First-principles data

| compound | system | method | remark | difference of the Ge 2p binding energy from that of gaseous GeH4 (the solid's counted from the valence band maximum of Si0.5Ge0.5, and the gas's from the vacuum level) [eV] |
|---|---|---|---|---|
| SiO₂ on strain-relaxed Si₀.₅Ge₀.₅(001) | mean line of the regular Ge atoms inside the Si0.5Ge0.5 in a stack | PBEsol ΔSCF on HSE06 geometries | one small model of the interface; the alloy is an ordered stand-in | -7.42 |